DFT results

Formula & Symmetry & Case & Functional & Remark & Result & lab value \\
\hline
L10 MnPt & - & tantalum substituting for manganese ($\mathrm{Ta_{Mn}}$), 1/16 substitution & r²SCAN & doubtful: the run may have ended in a false, metastable or unconverged electronic or spin state & electronic density of states near the Fermi level (within about 0.4 eV) 0.347 states/eV per atom & - \\
C$_{2}$GaGeHf$_{4}$ & P-6m2, no. 187 & - & GGA-PBEsol & - & formation energy per atom -0.9 eV atom⁻¹ & - \\
ordered Cd$_{0.5}$Hg$_{0.5}$BeTe$_{2}$ & I-4, no. 82 & - & GGA-PBEsol & - & C$_{33}$ 66.79 GPa; C$_{44}$ 30.94 GPa; maximum zone-centre vibrational frequency of the computational cell 465.4 cm-1; Poisson's ratio (Voigt–Reuss–Hill average) 0.293; longitudinal sound speed in the polycrystalline material 3.594 km s⁻¹; shear sound speed (polycrystalline) 1.945 km s⁻¹ & - \\
Al$_{2}$Ga$_{3}$In$_{2}$Sb$_{7}$ & Imm2, no. 44 & neutral gallium vacancy defect ($\mathrm{Vac_{Ga}}$) (site 1 of 3), 28-atom simulation cell & HSE & - & theoretical E$_{gap}$ (HOMO-LUMO) 0.000 eV & - \\
1T-vanadium diselenide & - & tantalum substituting for vanadium ($\mathrm{Ta_{V}}$), 1/9 substitution & rMS-RPBEl & - & electronic density of states near the Fermi level (within about 0.4 eV) 0.535 states/eV per atom; spin polarization P close to the Fermi level 73.17 %; total spin moment m$_{s}$ of the cell 9.547 μ_B; largest atomic spin magnetic moment 1.450 μ_B & - \\
La$_{3}$O$_{3}$Sb & C2/m, no. 12 & germanium substituting for antimony ($\mathrm{Ge_{Sb}}$), doped with 16.7% germanium & GGA-PBEsol & doubtful & total spin moment m$_{s}$ of the cell 0.116 μ_B; largest atomic spin magnetic moment 0.024 μ_B & - \\
CuGeNO & Pmc2$_{1}$, no. 26 & (010) face, thickness t = 13.5 Å & r²SCAN & - & surface energy per unit area 1.5 J/m^2 & - \\
hcp nickel & P6$_{3}$/mmc, no. 194 & (11-20) face, thickness t = 7.3 Å & GGA-PBEsol & - & electronic density of states near the Fermi level (within about 0.2 eV) 1.706 states/eV per atom; spin polarization P close to the Fermi level -82.55 %; largest atomic spin magnetic moment 0.814 μ_B & - \\
Ge$_{2}$Hf$_{2}$Ti & P4/mbm, no. 127 & neutral nitrogen interstitial defect ($\mathrm{N_{i}}$), 30-atom simulation cell, with respect to the elemental phases & HSE & doubtful: it includes the strain energy of another functional's geometry & defect formation energy -3.1 eV & - \\
Bi$_{4}$GeSe$_{7}$ & P-3m1, no. 164 & tin substituting for bismuth ($\mathrm{Sn_{Bi}}$) (site 2 of 2), 1/12 substitution & r2SCAN+rVV10 & - & ΔE$_{sub}$ 0.3 eV & - \\
Mg$_{2}$GeO$_{4}$ (magnesium orthogermanate) & Pbam, no. 55 & (010) face, thickness t = 18.0 Å & r²SCAN & - & theoretical minimum vertical band gap 4.019 eV & Mg2GeO4 (spinel, Fd-3m): optical gap 5.1 eV (film, spectroscopic ellipsometry) \\
BaO$_{8}$RuV$_{2}$ & P-3m1, no. 164 & - & vdW-DF-cx & - & electronic density of states near the Fermi level (within about 0.4 eV) 0.320 states/eV per atom; spin polarization P close to the Fermi level -57.76 %; largest atomic spin magnetic moment 1.195 μ_B & - \\